Simulation summary

formula	system	functional	remark	⁶⁷Zn C_Q [MHz]
amorphous InGaZnO4	Zn atom (bonded to 5 O; to 4 O without the defect; 3.25 Å from the defect) at an O vacancy holding one H (charge -1; as H on metal; the missing O was bonded to 1 In and 2 Ga; nearest metals Ga at 1.5 Å, Zn at 1.6 Å, Zn at 2.3 Å, Ga at 2.5 Å and Ga at 3.0 Å)	HSE06 on r²SCAN geometries	such values missed their lab check; a learned potential made the glass; metals trap two of the electrons, and in HSE06 such forms are almost never as stable as charge +1	15.9